Calculated properties

## a free-standing (101) film of 6 cation layers cut from anatase (I41/amd) TiO2, 2×1 cell, bare, doped with 1 Ba for Ti and 1 O vacancy per 39 Å² cell, dopants in the outermost cation layer
PBEsol on r2SCAN+rVV10 geometries results
remark: the same calculation in r2SCAN+rVV10 missed its lab check
segregation energy from the film's middle (negative if favorable): -1.361 eV per Ba